Q: What does AMSET (on r2SCAN's bands) give for ordered Mg0.5Hg0.5O [R-3m, no. 166]?
A: The mobility of electrons in the photodiode is 128.0 cm²/(V s) and the mobility of holes in the photodiode is 20.2 cm²/(V s).

Task: estimate the AMSET (on HSE06's bands) result for CaSb2Te4 [R-3m].
Answer: mobility of electrons in the photodiode 264.3 cm²/(V s) and mobility of holes in the photodiode 96.6 cm²/(V s)

Q: What does AMSET (on HSE06's bands) give for Co2Si-type Sr2Ge (wavelength: 850, thickness: 1500, diameter: 30, bias: 3, gap: HSE06, bands: hse06)?
A: The mobility of electrons in the photodiode is 116.6 cm²/(V s) and the mobility of holes in the photodiode is 38.5 cm²/(V s).

Q: What does AMSET (on r2SCAN's bands) give for LiAgGeF6 [P-31c, no. 163]?
A: The mobility of electrons in the photodiode is 11.1 cm²/(V s) and the mobility of holes in the photodiode is 0.2 cm²/(V s).